First-principles data

## Pd2Ti (I4/mmm), point defect Fe_{Pd}, 1 in 18
r2SCAN results
substitution energy E_sub: 1.25 eV

## double perovskite Ba2O6SbY, point defect Mo_{Sb}, 1 in 4
LDA results
remark: doubtful: it includes the strain energy of another functional's geometry
substitution energy E_sub: -2.06 eV

## CoGeMn (P63/mmc), vanadium dopant on a Ge site, 1 in 12
PBEsol results
remark: doubtful
substitution energy E_sub: 0.81 eV

## Bi2NaO6Ta (R3), point defect Zr_{Ta}, 1 in 4
PBEsol results
substitution energy E_sub: 0.65 eV

## baddeleyite-type NOTa, point defect Cr_{Ta}, 1 in 8
N12 results
remark: doubtful: it includes the strain energy of another functional's geometry
substitution energy E_sub: 4.63 eV

## AuPd3Sb6Sn2 (R-3), point defect Ag_{Pd}, 1 in 6
HSE06 results
substitution energy E_sub: 1.74 eV

## C4Ge2Si5Sn (Pmm2), point defect As_{C} (site 1 of 4), 1 in 16
PBEsol results
substitution energy E_sub: 0.59 eV

## BCuHg2S4 (I-4), point defect Zn_{Hg} (site 1 of 2), 1 in 8
PET-MAD-S 1.6+D3(BJ) (machine-learned potential) results
substitution energy E_sub: -1.51 eV

## chalcopyrite As2CdSi (I-42d), point defect Ge_{As}, 1 in 16
r2SCAN+D3(BJ) results
substitution energy E_sub: 1.35 eV

## tetragonal C2Y (I4/mmm), point defect Na_{Y}, 1 in 8
BEEF-vdW results
substitution energy E_sub: 2.37 eV

## HfTiS2Se2 (P2/m), Al substituting for Ti, 1 in 4
rev-vdW-DF2 results
substitution energy E_sub: 1.79 eV

## tetragonal MoO4Sr, point defect Ru_{Sr}, 1 in 4
HSE06 results
substitution energy E_sub: 8.05 eV